r2SCAN+rVV10 gives a Cl atom (in Cl2Zr; bonded to Zr; one of 2 alike) of the adsorbed product of the step O-H* + O-ZrCl3* → (O)2ZrCl2* + HCl (earlier: ZrCl4 binds at O-H and loses Cl as HCl) on amorphous SiO2 with 4.1 OH per nm² (coverage 0.69 per nm²) (remark: one small patch, and a learned potential made the glass; the surface is metastable, as it has a lower form; the product may have lower forms) a bond length d(Cl-Zr) of 2.35 Å and a height z (z = 0 at the top heavy atom of the adsorbate-free surface) of 2.7 Å.
HISS predicts that vacant O site in amorphous InGaZnO4 (270 K/ps quench) (168-atom supercell, sample 7) (remark: a learned potential made the glass; not checked against measurements; corrected for the glass's own relaxation) has a (+2/0) charge transition level below the conduction band minimum, between the most stable site of each charge state of 0.04 eV.